Relaxed structures from a DFT study of B at the coincidence interface of Ru(0001) with β-Si3N4(0001)

They can include metastable forms and reference structures, such as a clean host or a free molecule. Learned potentials proposed many of the starting structures, and made any amorphous part.

A periodic cell (BN96Ru150Si72), relaxed in r2SCAN with the first 67 atoms held:
319
Lattice="13.5215 0 0 -6.7608 11.71 0 0 0 24.551" pbc="T T T"
Ru 2.24 0.791 0.638
Ru 4.955 5.45 0.638
Ru -3.128 5.488 0.618
Ru -0.438 5.472 0.638
Ru 6.314 7.772 0.618
Ru -3.189 10.163 0.618
Ru 4.944 0.763 0.735
Ru -0.457 0.888 0.662
Ru -1.814 3.144 0.735
Ru 6.22 3.066 0.662
Ru 9.002 3.11 0.68
Ru 7.588 5.405 0.707
Ru -1.715 7.775 0.707
Ru 0.995 7.759 0.662
Ru 3.627 7.806 0.735
Ru -0.434 10.147 0.68
Ru -5.877 10.243 0.707
Ru 4.95 10.166 0.68
Ru 7.614 0.785 0.839
Ru 10.392 0.82 0.839
Ru 3.578 3.05 0.823
Ru 0.849 3.183 0.823
Ru 2.329 5.48 0.823
Ru -4.508 7.808 0.788
Ru 2.273 10.108 0.839
N 11.282 1.07 21.818
N 2.063 1.39 21.819
N 6.953 1.432 21.818
N 4.525 4.998 21.819
N 0.169 5.326 21.819
N 8.827 5.316 21.804
N -2.257 8.893 21.804
N 2.044 9.211 21.818
N 6.948 9.215 21.804
Si 9.543 3.704 21.879
Si -1.563 5.524 21.944
Si 5.563 6.399 21.944
Si 5.194 9.401 21.879
Si -1.219 10.318 21.879
Si -4.003 11.5 21.944
N 4.497 0.027 22.009
Si 5.221 1.648 21.953
Si -1.186 2.462 21.953
N -2.228 3.9 22.009
Si 2.723 7.603 21.953
N 4.488 7.787 22.009
N 9.013 0.001 23.216
Si 10.805 0.17 23.215
Si 7.971 1.469 23.215
N 8.974 2.833 23.203
N 2.252 3.904 23.213
Si 8.375 6.158 23.232
N -4.508 7.808 23.184
Si -2.761 8.08 23.232
Si 7.904 9.185 23.232
Si 1.502 10.075 23.215
N -0.181 10.261 23.203
N 4.724 10.329 23.203
Si 1.597 2.174 23.281
Si 4.079 4.202 23.281
Si 1.082 5.337 23.281
N -0.166 2.264 23.372
N 4.882 2.631 23.372
N -2.109 6.414 23.38
N 6.606 6.427 23.38
N 2.041 6.818 23.372
N -4.501 10.583 23.38
Ru 10.344 3.927 2.735
Ru 4.988 8.607 2.734
Ru -1.803 10.905 2.732
Ru 0.917 1.547 2.778
Ru 3.598 1.515 2.805
Ru 6.293 1.577 2.783
Ru 11.738 1.584 2.787
Ru -0.492 3.945 2.806
Ru 2.256 3.908 2.818
Ru 4.971 3.932 2.776
Ru 7.653 3.895 2.761
Ru -1.823 6.24 2.845
Ru 0.881 6.248 2.775
Ru 9.015 6.207 2.753
Ru 3.662 6.269 2.804
Ru 6.316 6.276 2.839
Ru -3.115 8.613 2.757
Ru -0.427 8.593 2.762
Ru 2.261 8.571 2.784
Ru 7.629 8.619 2.755
Ru -4.484 10.922 2.84
Ru 6.303 10.953 2.761
Ru 8.998 1.59 2.86
Ru 0.899 10.908 2.857
Ru 3.638 10.946 2.859
Ru -0.45 0.795 4.924
Ru 2.252 0.788 4.906
Ru 4.966 0.787 4.921
Ru 7.652 0.795 4.925
Ru 10.375 0.806 4.927
Ru -1.809 3.133 4.936
Ru 0.891 3.127 4.924
Ru 3.621 3.127 4.923
Ru 6.314 3.133 4.922
Ru 9.021 3.155 4.92
Ru -0.448 5.479 4.908
Ru 2.262 5.488 4.919
Ru 4.969 5.473 4.908
Ru 7.671 5.468 4.901
Ru 10.36 5.463 4.92
Ru -4.504 7.816 4.906
Ru -1.792 7.823 4.894
Ru 0.911 7.816 4.924
Ru 3.618 7.826 4.927
Ru 6.31 7.829 4.915
Ru 2.269 10.146 4.923
Ru 4.979 10.145 4.919
Ru -5.867 10.16 4.902
Ru -3.142 10.157 4.918
Ru -0.465 10.154 4.917
Ru 2.263 3.918 7.04
Ru 9.03 6.277 7.033
Ru -3.164 8.604 7.03
Ru -0.435 8.618 7.043
Ru 7.683 8.593 7.041
Ru -1.795 10.967 7.035
Ru 0.906 1.585 7.088
Ru 3.618 1.601 7.086
Ru 6.32 1.603 7.08
Ru 9.033 1.587 7.083
Ru 11.745 1.569 7.092
Ru -0.428 3.909 7.096
Ru 4.962 3.916 7.084
Ru 7.681 3.918 7.067
Ru 10.384 3.912 7.072
Ru -1.792 6.265 7.074
Ru 0.919 6.251 7.067
Ru 3.599 6.254 7.086
Ru 6.326 6.257 7.077
Ru 2.254 8.601 7.074
Ru 4.954 8.607 7.068
Ru -4.507 10.947 7.074
Ru 3.615 10.945 7.08
Ru 6.31 10.943 7.061
Ru 0.919 10.963 7.066
Ru 7.736 5.479 9.149
Ru 6.333 7.831 9.143
Ru -1.797 7.886 9.11
Ru 7.629 10.117 9.143
Ru -3.136 10.162 9.14
Ru -0.444 10.215 9.138
Ru -0.419 0.767 9.248
Ru 2.256 0.834 9.153
Ru 7.681 0.833 9.2
Ru 10.384 0.795 9.211
Ru 4.967 0.873 9.2
Ru -1.737 3.111 9.213
Ru 9.032 3.14 9.212
Ru 6.334 3.178 9.24
Ru -3.157 5.499 9.159
Ru -0.415 5.478 9.165
Ru 4.951 5.467 9.158
Ru -4.498 7.819 9.222
Ru 0.893 7.802 9.186
Ru 3.56 7.796 9.197
Ru 2.251 10.165 9.195
Ru 4.955 10.17 9.205
Ru 0.904 3.114 9.265
Ru 3.641 3.156 9.264
Ru 2.238 5.492 9.25
Ru 6.368 6.282 11.112
Ru -4.518 10.918 11.093
Ru 10.509 3.944 11.222
Ru -1.825 6.307 11.178
Ru 4.913 8.487 11.213
Ru -3.199 8.687 11.245
Ru -0.398 8.744 11.201
Ru 0.938 11.004 11.217
Ru -1.858 11.057 11.208
Ru 11.736 1.443 11.285
Ru 9.058 1.552 11.271
Ru 6.438 1.653 11.282
Ru 2.258 3.928 11.257
Ru 4.976 4.007 11.34
Ru 7.692 4.019 11.332
Ru 9.024 6.211 11.306
Ru 7.607 8.615 11.303
Ru 2.152 8.674 11.271
Ru 6.384 10.872 11.314
Ru 3.555 10.959 11.254
Ru 0.971 1.531 11.359
Ru 3.563 1.667 11.399
Ru -0.34 3.926 11.393
Ru 0.864 6.23 11.358
Ru 3.549 6.191 11.354
B -1.679 7.859 12.492
N 2.108 1.361 13.229
N 4.489 4.994 13.215
N 0.129 5.28 13.245
N 8.632 5.262 13.223
N 6.981 9.355 13.232
N 11.28 1.21 13.321
N 6.807 1.346 13.317
Si 5.097 1.482 13.328
Si -1.232 2.607 13.33
Si 9.355 3.699 13.304
Si -1.601 5.584 13.337
Si 5.598 6.352 13.273
Si 2.837 7.538 13.329
N 4.612 7.854 13.349
N 2.172 9.113 13.324
Si 5.272 9.512 13.312
Si -1.157 10.041 13.287
Si -4.049 11.412 13.283
N -2.243 11.484 13.347
N 11.117 3.978 13.368
N -2.327 8.717 13.441
N 2.237 3.879 14.525
Si 10.744 0.239 14.624
Si 7.901 1.367 14.626
Si 1.556 2.269 14.618
Si 3.976 4.078 14.612
Si 1.185 5.277 14.63
Si 8.214 6.149 14.65
Si 1.581 10.039 14.626
N 2.231 11.688 14.558
N -0.193 2.497 14.723
N 4.655 2.451 14.716
N 8.916 2.809 14.708
N 6.504 6.333 14.743
N 2.245 6.684 14.727
N 8.913 7.755 14.653
Si 7.945 9.228 14.655
N -0.185 10.143 14.708
N 4.726 10.348 14.709
N -4.526 10.611 14.749
N -2.103 6.363 14.812
Si -2.898 7.911 14.834
N 11.251 1.036 16.114
N 2.006 1.406 16.098
N 6.957 1.399 16.115
Si 5.206 1.597 16.141
Si -1.22 2.447 16.144
Si 9.48 3.683 16.121
N 11.247 3.865 16.128
N 4.486 4.91 16.094
N 0.209 5.321 16.113
N 8.748 5.293 16.099
Si 5.502 6.355 16.145
Si 2.723 7.597 16.145
N 4.477 7.796 16.113
N 2.028 9.213 16.118
N 6.953 9.24 16.11
Si 5.196 9.42 16.125
Si -1.222 10.243 16.125
Si -4.02 11.506 16.145
N -2.259 11.684 16.108
Si -1.553 5.476 16.186
N -2.298 8.831 16.178
Si 10.755 0.179 17.541
Si 7.952 1.406 17.541
Si 1.525 2.268 17.538
N 2.238 3.884 17.526
Si 3.994 4.071 17.539
Si 1.199 5.313 17.548
Si 8.271 6.167 17.534
N 8.994 7.784 17.547
Si 7.954 9.221 17.539
Si 1.53 10.075 17.54
N 2.238 11.694 17.533
N -0.232 2.439 17.581
N 4.727 2.463 17.579
N 8.983 2.844 17.56
N 6.511 6.345 17.573
N -2.033 6.36 17.613
N 2.224 6.752 17.587
Si -2.772 7.971 17.602
N -0.234 10.241 17.557
N 4.722 10.278 17.561
N -4.535 10.661 17.584
N 11.277 1.024 18.98
N 2.009 1.411 18.984
N 6.97 1.439 18.985
Si 5.211 1.609 19.028
Si -1.216 2.461 19.028
Si 9.503 3.7 18.991
N 11.262 3.889 19.038
N 4.509 4.927 18.98
N 0.215 5.335 18.994
N 8.761 5.308 18.97
Si -1.545 5.5 19.046
Si 5.535 6.367 19.022
Si 2.737 7.605 19.028
N 4.495 7.794 19.031
N -2.246 8.835 19.005
N 2.004 9.213 18.983
N 6.971 9.245 18.977
Si 5.207 9.411 18.994
Si -1.22 10.278 18.997
Si -4.021 11.512 19.024
N -2.266 11.701 19.03
Si 10.771 0.177 20.411
Si 7.971 1.431 20.409
Si 1.535 2.28 20.417
N 9.013 2.86 20.424
N 2.25 3.898 20.444
Si 4.007 4.089 20.421
Si 1.208 5.325 20.423
Si 8.289 6.187 20.397
N 9.007 7.799 20.425
Si -2.761 7.984 20.42
Si 7.971 9.229 20.401
Si 1.525 10.089 20.408
N -0.232 10.28 20.421
N 4.726 10.27 20.422
N 2.249 11.706 20.44
N -0.22 2.456 20.469
N 4.731 2.481 20.47
N -2.038 6.374 20.478
N 6.533 6.368 20.463
N 2.236 6.757 20.474
N -4.517 10.661 20.47

A periodic cell (BN96Ru150Si72), relaxed in r2SCAN with the first 67 atoms held:
319
Lattice="13.5215 0 0 -6.7608 11.71 0 0 0 24.551" pbc="T T T"
Ru 2.24 0.791 0.638
Ru 4.955 5.45 0.638
Ru -3.128 5.488 0.618
Ru -0.438 5.472 0.638
Ru 6.314 7.772 0.618
Ru -3.189 10.163 0.618
Ru 4.944 0.763 0.735
Ru -0.457 0.888 0.662
Ru -1.814 3.144 0.735
Ru 6.22 3.066 0.662
Ru 9.002 3.11 0.68
Ru 7.588 5.405 0.707
Ru -1.715 7.775 0.707
Ru 0.995 7.759 0.662
Ru 3.627 7.806 0.735
Ru -0.434 10.147 0.68
Ru -5.877 10.243 0.707
Ru 4.95 10.166 0.68
Ru 7.614 0.785 0.839
Ru 10.392 0.82 0.839
Ru 3.578 3.05 0.823
Ru 0.849 3.183 0.823
Ru 2.329 5.48 0.823
Ru -4.508 7.808 0.788
Ru 2.273 10.108 0.839
N 11.282 1.07 21.818
N 2.063 1.39 21.819
N 6.953 1.432 21.818
N 4.525 4.998 21.819
N 0.169 5.326 21.819
N 8.827 5.316 21.804
N -2.257 8.893 21.804
N 2.044 9.211 21.818
N 6.948 9.215 21.804
Si 9.543 3.704 21.879
Si -1.563 5.524 21.944
Si 5.563 6.399 21.944
Si 5.194 9.401 21.879
Si -1.219 10.318 21.879
Si -4.003 11.5 21.944
N 4.497 0.027 22.009
Si 5.221 1.648 21.953
Si -1.186 2.462 21.953
N -2.228 3.9 22.009
Si 2.723 7.603 21.953
N 4.488 7.787 22.009
N 9.013 0.001 23.216
Si 10.805 0.17 23.215
Si 7.971 1.469 23.215
N 8.974 2.833 23.203
N 2.252 3.904 23.213
Si 8.375 6.158 23.232
N -4.508 7.808 23.184
Si -2.761 8.08 23.232
Si 7.904 9.185 23.232
Si 1.502 10.075 23.215
N -0.181 10.261 23.203
N 4.724 10.329 23.203
Si 1.597 2.174 23.281
Si 4.079 4.202 23.281
Si 1.082 5.337 23.281
N -0.166 2.264 23.372
N 4.882 2.631 23.372
N -2.109 6.414 23.38
N 6.606 6.427 23.38
N 2.041 6.818 23.372
N -4.501 10.583 23.38
Ru 10.341 3.922 2.737
Ru 4.986 8.603 2.736
Ru -1.803 10.9 2.736
Ru 0.915 1.542 2.779
Ru 3.598 1.508 2.807
Ru 6.29 1.57 2.788
Ru 11.736 1.579 2.789
Ru -0.494 3.94 2.807
Ru 2.254 3.905 2.819
Ru 4.969 3.926 2.78
Ru 7.652 3.891 2.763
Ru -1.826 6.237 2.844
Ru 0.879 6.246 2.78
Ru 9.013 6.203 2.762
Ru 3.658 6.266 2.808
Ru 6.315 6.271 2.843
Ru -3.115 8.609 2.761
Ru -0.432 8.589 2.764
Ru 2.259 8.568 2.787
Ru 7.626 8.614 2.762
Ru -4.487 10.916 2.843
Ru 6.301 10.946 2.764
Ru 8.995 1.584 2.864
Ru 0.895 10.903 2.863
Ru 3.635 10.94 2.863
Ru 2.25 0.78 4.908
Ru 4.962 0.773 4.935
Ru 7.647 0.78 4.934
Ru 10.37 0.795 4.933
Ru 13.067 0.784 4.926
Ru 0.888 3.118 4.924
Ru 3.617 3.116 4.926
Ru 6.31 3.121 4.927
Ru 9.015 3.145 4.927
Ru 11.707 3.122 4.936
Ru -0.452 5.469 4.908
Ru 2.254 5.479 4.925
Ru 4.961 5.464 4.91
Ru 7.667 5.455 4.913
Ru 10.357 5.451 4.931
Ru -4.508 7.807 4.907
Ru -1.798 7.818 4.911
Ru 0.903 7.808 4.927
Ru 3.609 7.817 4.935
Ru 6.301 7.821 4.931
Ru -3.141 10.149 4.93
Ru -0.47 10.141 4.928
Ru 2.262 10.137 4.934
Ru 4.974 10.136 4.927
Ru 7.649 10.15 4.912
Ru 2.255 3.907 7.043
Ru 0.901 1.569 7.091
Ru 3.611 1.584 7.093
Ru 6.316 1.585 7.092
Ru 9.022 1.565 7.091
Ru 11.739 1.552 7.093
Ru -0.434 3.893 7.093
Ru 4.956 3.901 7.089
Ru 7.672 3.905 7.072
Ru 10.377 3.889 7.076
Ru 0.909 6.248 7.089
Ru 3.589 6.242 7.092
Ru 6.317 6.241 7.067
Ru -1.796 6.255 7.066
Ru 9.021 6.262 7.051
Ru -3.167 8.587 7.051
Ru -0.453 8.597 7.07
Ru 2.237 8.582 7.091
Ru 4.943 8.591 7.076
Ru 7.674 8.579 7.051
Ru -4.511 10.932 7.067
Ru -1.793 10.947 7.074
Ru 0.9 10.935 7.087
Ru 3.606 10.928 7.09
Ru 6.307 10.926 7.07
Ru -0.427 0.748 9.248
Ru 2.25 0.806 9.158
Ru 7.668 0.794 9.214
Ru 10.375 0.773 9.216
Ru 4.964 0.853 9.21
Ru -1.744 3.084 9.21
Ru 9.018 3.115 9.21
Ru 6.328 3.161 9.249
Ru -0.428 5.458 9.159
Ru 4.941 5.451 9.158
Ru 7.727 5.46 9.155
Ru 10.352 5.478 9.15
Ru -4.507 7.808 9.2
Ru 0.862 7.807 9.249
Ru 3.542 7.778 9.21
Ru 6.328 7.814 9.152
Ru -1.829 7.867 9.154
Ru -3.157 10.131 9.152
Ru 2.241 10.148 9.214
Ru 7.624 10.098 9.153
Ru -0.445 10.156 9.206
Ru 4.95 10.153 9.208
Ru 0.904 3.092 9.26
Ru 3.634 3.141 9.261
Ru 2.225 5.482 9.261
Ru -1.826 6.273 11.114
Ru 6.349 6.258 11.114
Ru -4.516 10.898 11.113
Ru 10.5 3.912 11.22
Ru 4.899 8.475 11.221
Ru -1.867 11.039 11.219
Ru 11.725 1.425 11.285
Ru 9.041 1.517 11.273
Ru 6.429 1.637 11.283
Ru 2.255 3.905 11.254
Ru 7.687 3.993 11.328
Ru -0.536 8.573 11.322
Ru 2.134 8.655 11.285
Ru 3.555 10.935 11.271
Ru 6.377 10.867 11.325
Ru 0.928 10.974 11.268
Ru 0.969 1.508 11.357
Ru 3.562 1.653 11.376
Ru -0.346 3.905 11.377
Ru 4.974 3.99 11.355
Ru 0.826 6.222 11.356
Ru 3.552 6.162 11.374
Ru 9.046 6.166 11.414
Ru 7.579 8.605 11.414
Ru -3.096 8.655 11.416
B -4.506 7.808 12.715
N 2.103 1.394 13.23
N 4.504 5.03 13.23
N 8.62 5.174 13.241
N 0.154 5.291 13.229
N -2.034 8.785 13.245
N 6.932 9.465 13.242
N 11.318 1.212 13.331
N 6.815 1.391 13.331
Si 5.109 1.569 13.323
Si -1.196 2.601 13.323
Si 9.394 3.636 13.295
Si -1.579 5.565 13.274
Si 5.607 6.392 13.273
Si 2.849 7.545 13.323
N 2.154 9.114 13.332
Si 5.213 9.563 13.296
Si -1.088 10.222 13.297
Si -4.029 11.466 13.274
N 11.145 3.962 13.366
N 4.618 7.885 13.366
N -2.241 11.578 13.367
N -4.508 7.807 14.268
N 2.254 3.905 14.533
N 9.014 0.002 14.559
Si 10.758 0.27 14.633
Si 7.91 1.377 14.634
Si 1.572 2.297 14.622
Si 3.986 4.119 14.621
Si 1.202 5.299 14.621
Si 8.228 6.099 14.624
Si -2.635 7.982 14.626
Si 7.927 9.342 14.625
Si 1.614 10.068 14.634
N -0.171 2.518 14.729
N 4.667 2.499 14.729
N 8.947 2.8 14.725
N -2.044 6.379 14.746
N 6.545 6.389 14.746
N 2.263 6.699 14.728
N -0.136 10.254 14.725
N 4.711 10.37 14.725
N -4.501 10.656 14.746
N 4.517 0.007 16.115
N 11.269 1.062 16.122
N 2.023 1.433 16.103
N 6.968 1.424 16.122
Si 5.221 1.631 16.143
Si -1.2 2.471 16.143
Si 9.509 3.693 16.116
N 11.267 3.893 16.114
N 4.509 4.941 16.102
N 0.228 5.34 16.102
N 8.78 5.327 16.084
Si -1.528 5.5 16.149
Si 5.525 6.382 16.149
Si 2.738 7.612 16.143
N 4.497 7.815 16.114
N -2.242 8.846 16.085
N 2.044 9.228 16.122
N 6.982 9.251 16.085
Si 5.203 9.436 16.116
Si -1.192 10.294 16.116
Si -3.998 11.543 16.149
N -4.508 7.808 17.437
N 9.014 0.001 17.532
Si 10.771 0.197 17.542
Si 7.965 1.426 17.542
Si 1.539 2.29 17.543
N 2.253 3.905 17.525
Si 4.008 4.093 17.542
Si 1.212 5.331 17.543
Si 8.287 6.191 17.523
Si -2.744 7.987 17.524
Si 7.977 9.245 17.523
Si 1.544 10.091 17.542
N -0.219 2.461 17.584
N 4.739 2.486 17.584
N 8.994 2.87 17.556
N -2.016 6.379 17.576
N 6.531 6.365 17.576
N 2.239 6.767 17.584
N -0.221 10.259 17.556
N 4.748 10.294 17.556
N -4.516 10.68 17.576
N 4.503 0.003 19.027
N 11.286 1.037 18.983
N 2.016 1.423 18.985
N 6.98 1.452 18.983
Si 5.22 1.622 19.028
Si -1.208 2.477 19.028
Si 9.513 3.717 18.99
N -2.252 3.907 19.027
N 4.521 4.941 18.984
N 8.777 5.333 18.959
N 0.222 5.351 18.984
Si -1.536 5.52 19.026
Si 5.546 6.378 19.026
Si 2.746 7.615 19.028
N 4.507 7.804 19.027
N -2.247 8.841 18.96
N 2.014 9.225 18.983
N 6.989 9.25 18.959
Si 5.221 9.421 18.989
Si -1.215 10.286 18.99
Si -4.012 11.526 19.026
N 9.013 0.001 20.438
Si 10.776 0.182 20.41
Si 7.975 1.438 20.41
Si 1.538 2.287 20.421
N 9.016 2.871 20.417
N 2.252 3.905 20.44
Si 4.01 4.095 20.421
Si 1.209 5.332 20.421
Si 8.296 6.194 20.397
N -4.508 7.808 20.396
Si -2.752 7.994 20.398
Si 7.974 9.236 20.398
Si 1.528 10.094 20.41
N -0.233 10.278 20.417
N 4.736 10.275 20.417
N -0.217 2.464 20.47
N 4.735 2.486 20.47
N -2.03 6.383 20.465
N 6.541 6.374 20.465
N 2.24 6.763 20.47
N -4.513 10.666 20.465

A periodic cell (BN96Ru150Si72), relaxed in r2SCAN with the first 67 atoms held:
319
Lattice="13.5215 0 0 -6.7608 11.71 0 0 0 24.551" pbc="T T T"
Ru 2.24 0.791 0.638
Ru 4.955 5.45 0.638
Ru -3.128 5.488 0.618
Ru -0.438 5.472 0.638
Ru 6.314 7.772 0.618
Ru -3.189 10.163 0.618
Ru 4.944 0.763 0.735
Ru -0.457 0.888 0.662
Ru -1.814 3.144 0.735
Ru 6.22 3.066 0.662
Ru 9.002 3.11 0.68
Ru 7.588 5.405 0.707
Ru -1.715 7.775 0.707
Ru 0.995 7.759 0.662
Ru 3.627 7.806 0.735
Ru -0.434 10.147 0.68
Ru -5.877 10.243 0.707
Ru 4.95 10.166 0.68
Ru 7.614 0.785 0.839
Ru 10.392 0.82 0.839
Ru 3.578 3.05 0.823
Ru 0.849 3.183 0.823
Ru 2.329 5.48 0.823
Ru -4.508 7.808 0.788
Ru 2.273 10.108 0.839
N 11.282 1.07 21.818
N 2.063 1.39 21.819
N 6.953 1.432 21.818
N 4.525 4.998 21.819
N 0.169 5.326 21.819
N 8.827 5.316 21.804
N -2.257 8.893 21.804
N 2.044 9.211 21.818
N 6.948 9.215 21.804
Si 9.543 3.704 21.879
Si -1.563 5.524 21.944
Si 5.563 6.399 21.944
Si 5.194 9.401 21.879
Si -1.219 10.318 21.879
Si -4.003 11.5 21.944
N 4.497 0.027 22.009
Si 5.221 1.648 21.953
Si -1.186 2.462 21.953
N -2.228 3.9 22.009
Si 2.723 7.603 21.953
N 4.488 7.787 22.009
N 9.013 0.001 23.216
Si 10.805 0.17 23.215
Si 7.971 1.469 23.215
N 8.974 2.833 23.203
N 2.252 3.904 23.213
Si 8.375 6.158 23.232
N -4.508 7.808 23.184
Si -2.761 8.08 23.232
Si 7.904 9.185 23.232
Si 1.502 10.075 23.215
N -0.181 10.261 23.203
N 4.724 10.329 23.203
Si 1.597 2.174 23.281
Si 4.079 4.202 23.281
Si 1.082 5.337 23.281
N -0.166 2.264 23.372
N 4.882 2.631 23.372
N -2.109 6.414 23.38
N 6.606 6.427 23.38
N 2.041 6.818 23.372
N -4.501 10.583 23.38
Ru 10.338 3.918 2.734
Ru 4.983 8.601 2.733
Ru -1.808 10.899 2.734
Ru 0.911 1.54 2.777
Ru 3.593 1.507 2.805
Ru 6.286 1.568 2.788
Ru 11.733 1.577 2.787
Ru -0.495 3.938 2.806
Ru 2.25 3.904 2.819
Ru 4.966 3.923 2.779
Ru 7.646 3.889 2.758
Ru -1.83 6.233 2.84
Ru 0.875 6.242 2.777
Ru 9.009 6.2 2.755
Ru 3.654 6.262 2.806
Ru 6.309 6.268 2.839
Ru -3.119 8.607 2.755
Ru -0.433 8.586 2.759
Ru 2.255 8.565 2.784
Ru 7.622 8.611 2.754
Ru -4.491 10.915 2.84
Ru 6.298 10.946 2.76
Ru 8.991 1.58 2.862
Ru 0.892 10.901 2.862
Ru 3.632 10.938 2.859
Ru 2.243 0.774 4.905
Ru 4.951 0.771 4.934
Ru 7.641 0.774 4.925
Ru 10.364 0.792 4.932
Ru 13.061 0.779 4.922
Ru 0.879 3.112 4.924
Ru 3.608 3.112 4.924
Ru 6.3 3.116 4.927
Ru 9.009 3.138 4.92
Ru 11.7 3.117 4.931
Ru 10.35 5.45 4.917
Ru -0.461 5.466 4.907
Ru 2.245 5.475 4.923
Ru 4.955 5.46 4.907
Ru 7.658 5.455 4.901
Ru -1.809 7.81 4.897
Ru 0.896 7.802 4.921
Ru 3.602 7.811 4.928
Ru 6.296 7.815 4.916
Ru 9.005 7.804 4.899
Ru -3.154 10.14 4.916
Ru -0.478 10.136 4.92
Ru 2.253 10.129 4.931
Ru 4.969 10.129 4.918
Ru 7.644 10.145 4.902
Ru 2.242 3.901 7.043
Ru 7.659 3.9 7.044
Ru 9.009 6.258 7.04
Ru -3.183 8.577 7.039
Ru 7.663 8.571 7.04
Ru -1.814 10.939 7.046
Ru 11.726 1.543 7.09
Ru 0.888 1.562 7.09
Ru 3.595 1.577 7.091
Ru 6.299 1.576 7.083
Ru 9.013 1.56 7.081
Ru -0.447 3.885 7.091
Ru 4.94 3.898 7.083
Ru 10.364 3.881 7.069
Ru -1.812 6.245 7.075
Ru 0.895 6.239 7.086
Ru 3.577 6.236 7.089
Ru 6.305 6.24 7.075
Ru -0.465 8.584 7.06
Ru 2.224 8.57 7.085
Ru 4.932 8.585 7.066
Ru -4.528 10.925 7.075
Ru 0.882 10.921 7.079
Ru 3.597 10.92 7.06
Ru 6.294 10.922 7.061
Ru 7.711 5.453 9.143
Ru 10.336 5.46 9.145
Ru -1.849 7.848 9.145
Ru 6.304 7.815 9.145
Ru -3.179 10.127 9.14
Ru 7.606 10.091 9.149
Ru 13.076 0.743 9.247
Ru 2.231 0.797 9.161
Ru 4.946 0.847 9.204
Ru 7.66 0.777 9.19
Ru 10.355 0.751 9.195
Ru -1.764 3.072 9.201
Ru 8.994 3.107 9.188
Ru 6.314 3.167 9.222
Ru -0.444 5.449 9.161
Ru 4.924 5.45 9.155
Ru 0.849 7.799 9.238
Ru 3.527 7.768 9.208
Ru 8.996 7.801 9.225
Ru -0.483 10.14 9.174
Ru 2.237 10.13 9.172
Ru 4.935 10.145 9.2
Ru 0.887 3.081 9.263
Ru 3.616 3.139 9.254
Ru 2.21 5.477 9.26
Ru -1.858 6.258 11.109
Ru 6.354 6.265 11.103
Ru -4.535 10.874 11.113
Ru 6.283 1.704 11.242
Ru 10.475 3.885 11.209
Ru 4.881 8.475 11.219
Ru 3.545 10.9 11.246
Ru -1.908 11.031 11.193
Ru 11.691 1.406 11.284
Ru 9.072 1.571 11.292
Ru 2.236 3.902 11.254
Ru 7.673 4.003 11.31
Ru 9.031 6.185 11.305
Ru -3.134 8.623 11.306
Ru -0.572 8.559 11.305
Ru 2.125 8.645 11.289
Ru 7.591 8.588 11.309
Ru 0.834 10.84 11.253
Ru 6.354 10.853 11.316
Ru 0.946 1.498 11.363
Ru 3.539 1.652 11.384
Ru -0.36 3.892 11.375
Ru 4.967 4.005 11.354
Ru 0.811 6.211 11.35
Ru 3.53 6.169 11.371
B 7.653 0.662 12.504
N 2.125 1.372 13.225
N 4.524 5.025 13.225
N 8.679 5.249 13.227
N 0.161 5.283 13.219
N -2.102 8.772 13.207
N 7.022 9.351 13.231
N 11.334 1.195 13.336
Si 5.079 1.535 13.33
Si -1.193 2.59 13.326
Si 9.383 3.676 13.313
Si -1.578 5.567 13.28
Si 5.65 6.375 13.281
Si 2.885 7.554 13.337
N 2.212 9.129 13.343
Si 5.317 9.523 13.313
Si -1.067 10.162 13.28
Si -4.019 11.428 13.278
N -2.215 11.54 13.347
N 11.148 3.953 13.358
N 4.654 7.871 13.357
N 6.852 1.317 13.483
N 2.274 3.895 14.518
N 9.039 0.008 14.638
Si 10.8 0.249 14.644
Si 1.587 2.286 14.617
Si 4.01 4.112 14.619
Si 1.219 5.295 14.614
Si 8.305 6.192 14.633
N -4.479 7.797 14.563
Si -2.721 7.973 14.62
Si 8.018 9.231 14.639
Si 1.625 10.061 14.645
N -0.157 2.515 14.725
N 4.712 2.488 14.729
N -2.026 6.385 14.738
N 6.579 6.373 14.745
N 2.282 6.697 14.726
N -0.128 10.214 14.722
N 4.767 10.358 14.712
N -4.487 10.636 14.745
Si 7.983 1.412 14.798
N 8.957 2.842 14.761
N 11.294 1.056 16.127
N 2.042 1.427 16.098
Si -1.184 2.475 16.146
N -2.233 3.898 16.121
N 4.528 4.934 16.099
N 0.246 5.339 16.094
N 8.804 5.335 16.102
Si -1.512 5.513 16.142
Si 5.557 6.377 16.142
Si 2.761 7.609 16.147
N 4.518 7.809 16.111
N -2.228 8.841 16.083
N 2.064 9.227 16.131
N 7.004 9.24 16.091
Si 5.244 9.429 16.12
Si -1.183 10.265 16.115
Si -3.986 11.525 16.143
N -2.223 11.708 16.11
N 6.982 1.438 16.2
Si 5.229 1.619 16.166
Si 9.528 3.73 16.15
Si 10.79 0.193 17.547
Si 1.554 2.286 17.539
N 2.265 3.903 17.52
Si 4.019 4.095 17.541
Si 1.224 5.33 17.538
Si 8.31 6.197 17.534
N -4.494 7.81 17.519
Si -2.736 7.994 17.522
Si 7.987 9.237 17.53
Si 1.556 10.091 17.549
N 9.03 0.004 17.558
Si 7.989 1.432 17.603
N -0.203 2.461 17.586
N 4.742 2.483 17.593
N 9.018 2.872 17.579
N -1.999 6.384 17.575
N 6.546 6.36 17.581
N 2.253 6.765 17.585
N -0.207 10.261 17.558
N 4.759 10.29 17.554
N -4.505 10.678 17.578
N 4.513 0.003 19.031
N 11.3 1.037 18.987
N 2.026 1.423 18.985
N 6.985 1.457 19.014
Si 5.222 1.621 19.039
Si -1.196 2.478 19.029
Si 9.528 3.723 19.006
N -2.238 3.909 19.035
N 4.527 4.941 18.985
N 8.787 5.331 18.974
N 0.232 5.351 18.981
Si -1.526 5.524 19.022
Si 5.556 6.379 19.023
Si 2.756 7.614 19.03
N 4.514 7.804 19.029
N -2.232 8.843 18.964
N 2.022 9.223 18.989
N 6.993 9.254 18.966
Si 5.23 9.42 18.99
Si -1.205 10.284 18.99
Si -4.004 11.523 19.024
N 9.02 0.001 20.447
Si 10.783 0.18 20.41
Si 7.985 1.438 20.428
Si 1.543 2.287 20.419
N 9.026 2.867 20.426
N 2.256 3.905 20.441
Si 4.012 4.097 20.419
Si 1.212 5.332 20.42
Si 8.3 6.199 20.4
N -4.504 7.81 20.418
Si -2.749 7.995 20.395
Si 7.979 9.236 20.399
Si 1.531 10.094 20.412
N -0.228 10.281 20.422
N 4.738 10.274 20.418
N -0.211 2.464 20.474
N 4.734 2.488 20.475
N -2.024 6.384 20.465
N 6.544 6.375 20.468
N 2.244 6.762 20.472
N -4.509 10.667 20.466
